DFT results

PBE0-D3(BJ)/SMD//B3LYP-D4 with no outer waters and a literature proton hydration energy gives the proton dissociation step [Au(NH₃)₂(H₂O)₂]^3+ <=> [Au(NH₃)₂(OH)(H₂O)]^2+ + H^+ in water (remark: the same calculation in ωB97M-V/SMD missed its lab check; the method's mean absolute error on like measurements is 4.1 log units) a pKa value at 25 °C of -10.9.
r2SCAN predicts that an O atom (neighbours Ga at 1.90 Å (which has 4 O), In at 2.15 Å (5 O), In at 2.26 Å (5 O), In at 2.30 Å (6 O); 3.95 Å from the defect) at an O vacancy holding one H (charge +1; as H on metal; the missing O was bonded to 2 In, 1 Ga and 1 Zn; nearest metals In at 2.1 Å, Ga at 2.1 Å, In at 2.2 Å, Zn at 2.4 Å and Zn at 3.4 Å) in amorphous In-Ga-Zn oxide (In:Ga:Zn = 4:1:1) (remark: not checked against measurements; a learned potential made the glass; without the cell's charged background, about 0.2 eV higher per unit of positive charge; with the core hole its sign may differ) has an initial-state contribution to the O 1s binding energy shift from the average over O atoms in the defect-free film of 0.70 eV and a defect-induced initial-state shift in the O 1s binding energy of the same atom of 0.74 eV.
r2SCAN gives an In atom (neighbours O at 2.08, 2.09, 2.15, 2.16 and 2.33 Å; nearest metal Zn at 3.11 Å; 3.46 Å from the defect) at interstitial H (charge 0; as H on metal; nearest metals Zn at 1.7 Å, Zn at 1.8 Å, Zn at 2.5 Å, Zn at 2.8 Å and Zn at 2.8 Å) in amorphous InZnO_x (In/Zn = 1/3) (remark: a learned potential made the glass; the structure isn't a minimum in HSE06; this method's Ga and In couplings were 30 to 70% too small in two measured radicals; the isotropic part lacks core polarization; this form is never the stable one in HSE06) an isotropic hyperfine interaction with the indium-115 nucleus of -34.6 MHz, a ¹¹⁵In hyperfine coupling tensor principal component (smallest in magnitude) of -34.1 MHz, a principal ¹¹⁵In hyperfine coupling constant of intermediate magnitude of -34.4 MHz and a principal hyperfine parameter A_ii of ¹¹⁵In (largest in magnitude) of -35.2 MHz.
optB88-vdW//rev-vdW-DF2 predicts that PH adsorbed on Si-terminated NiSi2(111) (remark: the same calculation in rev-vdW-DF2 missed its lab check) has a ΔE_form (ref. PH₃(g) and H₂(g)) of -0.60 eV.
HSE06 predicts that interstitial vanadium inside the layer in free-standing monolayer 2H-MoTe2 has a stable charge state at midgap Fermi level of 0.00 e, a highest accessible stable charge state q of 1 e and a q_min (stable charge states) of -1 e.
RPBE ΔSCF on r2SCAN+rVV10 geometries gives a C atom (bonded to O and Mo, and to 2 Ta of the surface; one of 2 alike) of intact adsorbed Mo(CO)6 on bare cubic TaN(100), distorted (coverage 0.65 per nm²) (remark: its lab check passed, but had no case like this; the thin slab distorts; the surface is metastable, as it has a lower form; the slab is probably too thin, so it may be 0.4 eV off) an E_B(C 1s) (E_F = 0, calibrated to one experimental line) of 284.36 eV.
r2SCAN gives a Zn atom (bonded to 4 O; 3.86 Å from the defect) at an O vacancy holding two H (charge +2; as one H on metal and a hydroxyl; the missing O was bonded to 1 In and 3 Zn; nearest metals Zn at 2.0 Å, Zn at 2.0 Å, In at 2.1 Å, Zn at 2.4 Å and Zn at 3.6 Å) in amorphous indium gallium zinc oxide with an atomic ratio of In:Ga:Zn = 1:1:2 (remark: such values missed their lab check; a learned potential made the glass) an electric quadrupole interaction constant C_Q(⁶⁷Zn) of -21.5 MHz and an asymmetry parameter of the nuclear quadrupole interaction of 0.25.
HSE06 gives an O vacancy with added H near the interface of amorphous HfO2 on amorphous InGaZn4O7 (2.7 Å into the amorphous InGaZn4O7 from interface 1) (remark: one site in one model; shallow levels aren't counted; the passivant doesn't stay bonded at the defect; includes a wider rearrangement of the stack) a stable defect charge from VBM to CBM of amorphous InGaZn₄O₇ of 3 e.